First-principles data

single Mg atom adsorbed at the B step edge (triangular microfacet) of Al(111)
functional: RPBE
energy at the step's foot relative to the terrace: -0.571 eV

monoclinic HfO2 (space group P21/c), Al on Hf's site next to Ta on Hf's site, charge +1, spin 1/2, about C1 symmetry, nucleus: O with 3 Hf at 2.03 to 2.16 Å, 2.76 Å from the atom with the most spin
functional: HSE06
remark: a lower, rearranged state exists
principal ¹⁷O hyperfine value (smallest in size): -1.24 MHz
principal ¹⁷O hyperfine value (middle in size): -1.58 MHz
principal ¹⁷O hyperfine value (largest in size): -22.5 MHz
core-polarization part of the isotropic ¹⁷O hyperfine coupling: 5.77 MHz

the gas-phase ligand exchange Ti(N(CH3)2)3Cp + Al(CH3)3 → Ti(N(CH3)2)2(CH3)Cp + Al(N(CH3)2)(CH3)2
functional: ωB97M-V//ωB97X-D3(BJ)
remark: not checked against measurements
activation enthalpy at 298 K (from separated reactants, singlet path): -8.4 kJ/mol

fluorinated ZnO(10-10) (wurtzite) with F at 11.9 per nm², surface Zn atom (bonded to F and 2 O, and to Cl of the adsorbate; 1.0 Å below the adsorbate-free surface's top heavy atom) beside reacted SiCl4 (split into Cl3Si (on O) and Cl (on Zn)), surface concentration Γ = 0.75 nm⁻²
functional: PBEsol ΔSCF on r²SCAN+rVV10 geometries
remark: its lab check passed, but had no case like this; the surface is metastable, as it has a lower form; its calibration, in a metal, may not carry over; other products may be lower
core-level Zn 2p3/2 binding energy (from the vacuum level of the adsorbate-free surface, calibrated to one measured line): 1028.30 eV